First-principles data

amorphous Si<sub>3</sub>N<sub>4</sub> with 4.3 NH<sub>2</sub>/nm² and 4.3 NH/nm² vs amorphous SiO<sub>2</sub> with 4.1 OH/nm², initial uptake of tricarbonyl(trimethylenemethane)ruthenium with no inhibitor, precursor gas at 10 Pa / transition-state theory on HSE06-D3(BJ)//r2SCAN+rVV10 (no better than guessing on published processes) (remark: r2SCAN+rVV10 missed its lab check on sticking probabilities; first steps on ideal surfaces, not a film's selectivity; one patch of a glass that a learned potential made; the limits are for a further step that takes 1 s or no time; the reference surface relaxed to a lower form; the slab has a lower form; this approach missed its lab check on selectivity) / lower bound on log10 of the Si<sub>3</sub>N<sub>4</sub>:SiO<sub>2</sub> uptake-rate ratio at 150 °C -5.6 / lower bound on log10 of the Si<sub>3</sub>N<sub>4</sub>:SiO<sub>2</sub> uptake-rate ratio at 250 °C -6.3 / lower bound on log10 of the Si<sub>3</sub>N<sub>4</sub>:SiO<sub>2</sub> uptake-rate ratio at 350 °C -5.0 / log10(r_Si<sub>3</sub>N<sub>4</sub>/r_SiO<sub>2</sub>) upper bound (150 °C) -2.3 / log10(r_Si<sub>3</sub>N<sub>4</sub>/r_SiO<sub>2</sub>) upper bound (250 °C) 0.5 / log10(r_Si<sub>3</sub>N<sub>4</sub>/r_SiO<sub>2</sub>) upper bound (350 °C) 2.7